{"formula": "BaNi2Ge (11-20)", "sg": "R-3m", "case": "8.2 Å film", "xc": "DFT (LDA)", "work function [eV]": 3.11}